crystal; case; theory; remark; energy difference from the wurtzite phase, E − E_wurtzite [meV per formula unit]
sphalerite-structure Al0.83Sc0.17N:Ga (16.7 at.% of cations); fully relaxed, single Al32Sc8Ga8N48 SQS; r2SCAN+rVV10; not checked against measurements; 66.5
AlN, layered hexagonal, buckling suppressed by constraint, cation-site dopants Ca (4.17%) and Si (4.17%); fully relaxed, single Al44Ca2Si2N48 SQS; GGA-PBEsol; not checked against measurements; 203.3